Simulation summary

Q: What does DFT (r2SCAN) give for recoil-free γ-ray resonance absorption by gold-197 in Sr2Ca6RhAu [Fm-3m]?
A: The quadrupole splitting ΔEQ of Au is 0.00 mm/s.

Q: What does DFT (r2SCAN) give for recoil-free γ-ray resonance absorption by gold-197 in Ba2PdAu [Fm-3m]?
A: The quadrupole splitting ΔEQ of Au is 0.00 mm/s.

Task: estimate the r²SCAN+rVV10 result for recoil-free γ-ray resonance absorption by gold-197 in BaSrAuSb [F-43m].
Answer: quadrupole splitting ΔEQ of Au 0.00 mm/s

Task: estimate the DFT (r2SCAN) result for recoil-free γ-ray resonance absorption by gold-197 in Rh2AuSn [Fm-3m].
Answer: quadrupole splitting ΔEQ of Au 0.00 mm/s